DFT results

[PBEsol on HSE06 geometries] wurtzite GaN (space group P63mc), Mn on Ga's site, charge +2, spin 1, about C3v symmetry, nucleus: Ga with 4 N at 1.94 to 1.95 Å, 5.51 Å from the atom with the most spin, mean of 3 alike: quadrupole coupling eQVzz/h of ⁶⁹Ga = -2.43 MHz, net spin on the atom (in its Voronoi cell) = 0.000 electrons
[r2SCAN on HSE06 geometries] ZnGaInO4 (space group P2/m), iron substitutional on gallium (FeGa), Ga and Zn ordered in rows, charge 0, spin 5/2, about Cs symmetry, nucleus: Ga with 5 O at 1.87 to 2.17 Å, 3.31 Å from the atom with the most spin, mean of 2 alike: quadrupole coupling eQVzz/h of ⁶⁹Ga = 10.1 MHz, net spin on the atom (in its Voronoi cell) = 0.007 electrons
[r2SCAN on HSE06 geometries] β-Ga2O3 (space group C2/m), Al on Ga's site next to interstitial O, charge -1, spin 1/2, on the Ga site with 6 O at a mean 2.00 Å, about C1 symmetry, nucleus: Ga with 5 O at 1.87 to 2.00 Å, 2.0 Å from the atom with the most spin (remark: this charge is never the stable one): quadrupole coupling eQVzz/h of ⁶⁹Ga = -17.0 MHz, net spin on the atom (in its Voronoi cell) = -0.009 electrons